Within PBEsol on r2SCAN+rVV10 geometries, a freestanding (001) film of orthorhombic TiO2 (brookite, space group Pbca) with a thickness of 10 cation layers (Miller indices referred to a 9.2 × 5.4 × 5.1 Å cell, clean surface) (remark: not checked against measurements; these methods wrongly put other TiO2 phases below rutile) is found to have an energy difference ΔE relative to the bulk tetragonal rutile (P42/mnm) phase of 118.5 meV per cation and a bulk energy of the corresponding polymorph with respect to rutile (P42/mnm) of -41.9 meV per cation.